Calculations on gaseous OCH2CF3 (name: 2,2,2-trifluoroethoxyl radical) with PBE0-D3(BJ)//ωB97X-D3(BJ) (remark: this method's mean absolute error is over its lab check's limit) yield an EA_ad of 2.33 eV. With PBE0-D3(BJ)//ωB97X-D3(BJ), we obtain for gaseous SiF2Br2 (name: dibromodifluorosilane) (remark: not checked against measurements) an EA_ad of 1.01 eV and an anion vertical electron detachment energy (VEDE) of 2.92 eV.